[r2SCAN] pyrochlore In2Ge2O7, (111) facet (remark: may be polar): surface energy = 1.65 J/m2
[r2SCAN] Fe13Mn3 [Amm2, orthorhombic], (111) facet: surface energy = 2.25 J/m2
[r²SCAN+rVV10] SiAs2Se4 [R-3m, rhombohedral], (0001) facet: surface energy = 0.17 J/m2
[r²SCAN+rVV10] ilmenite-type NbNaO3, (0001) facet: surface energy = 0.57 J/m2
[r2SCAN] La2CuGe6 [Amm2], (110) surface: surface energy = 0.85 J/m2
[r2SCAN] Zr3Hf2N4 [C2/m, monoclinic], (001) facet: surface energy = 2.16 J/m2
[r2SCAN] AlSrSiN3 [P21, monoclinic], (001) facet: surface energy = 1.45 J/m2
[r2SCAN] MoSi2-type AlAu2, (213) facet (remark: perhaps lowered by a distortion): surface energy = 0.99 J/m2
[r2SCAN] Al2GaInO6 [Pna21, orthorhombic], (111) facet (remark: perhaps lowered by a distortion): surface energy = 1.67 J/m2
[r2SCAN] Be3Ta [R-3m, rhombohedral], (10-11) facet: surface energy = 2.99 J/m2
[r2SCAN] SnY3Te2 [C2/c, monoclinic], (131) facet: surface energy = 0.54 J/m2
[r²SCAN+rVV10] Co3Ga2Ge2 [R-3m], (11-20) surface, no spin: surface energy = 1.56 J/m2
[r2SCAN] ThNi5Si3 [Cmcm], (111) surface, no spin: surface energy = 2.10 J/m2
[r²SCAN+rVV10] MgPdIn [F-43m], (110) surface: surface energy = 1.08 J/m2
[r2SCAN] Nb3Ho2Si4 [Pnma, orthorhombic], (101) facet: surface energy = 1.92 J/m2
[r2SCAN] Mo2VTi2 [R-3m, rhombohedral], (0001) facet: surface energy = 2.41 J/m2